Calculated properties

## HfS2 in Fd-3m, cubic, (001)-oriented surface, 5.1 Å film
HLE17 results
VBM depth below vacuum: 7.4 eV

## TiSiC2 in P-4m2, tetragonal, (100)-oriented surface, 7.9 Å film
MS-PBEl results
VBM depth below vacuum: 4.2 eV

## Re2SSe3 in P-1, triclinic, freestanding sheet, 3 layers
MS0 results
VBM depth below vacuum: 5.4 eV

## CdZnO2 in Cmc21, orthorhombic, (010)-oriented surface, 6.3 Å film
DFT-PBEsol results
VBM depth below vacuum: 5.6 eV

## Y2Se2Te in Immm, (100) surface, 8.4 Å film
DFT-PBEsol results
VBM depth below vacuum: 4.6 eV

## Hg2SeTe in Pmn21, orthorhombic, (100)-oriented surface, 4.5 Å film
LAK results
VBM depth below vacuum: 5.3 eV

## Li2NiO3 in C2/m, monoclinic, (010)-oriented surface, 4.2 Å film
DFT-r2SCAN results
remark: doubtful
VBM depth below vacuum: 5.7 eV

## Pb2Ti3O8 in C2/m, monoclinic, (110)-oriented surface, 10.6 Å film
HISS results
VBM depth below vacuum: 6.6 eV